Sc3SnSb2 [Cmcm], spin-orbit: if heavy by the bands' velocities (r2SCAN, with PBEsol's spin-orbit correction) → plasma energy in r2SCAN, with any correction for spin-orbit coupling 2.08 eV